DFT (r2SCAN) gives the neutral Oᵢ defect in Ca₂YCu₂ (P4/mbm) (30 atoms per supercell) a maximum atomic displacement in the host lattice of 0.138 Å.
DFT (PBEsol) gives the (11-20) surface of TaWN2 (P3m1) (4.5 Å film) (remark: doubtful: the cells may differ in a second way, such as a distortion that only some of them made, so their differences needn't come from the stated change) a N(E) within ~0.2 eV of EF of 0.344 states/eV per atom.
MACE-MPA-0 (machine-learned potential) predicts that Mg₄PdAl (I422) has a lowest q = 0 optical phonon frequency ν_opt (minus sign if imaginary) of 105.6 cm-1.
r2SCAN+SOC gives the neutral V_Sc defect in ScRh₃B₄ (P6₃/m) (32 atoms per supercell, pure elements as reference) (remark: doubtful: it includes the strain energy of another functional's geometry) a formation energy E_f of 4.5 eV.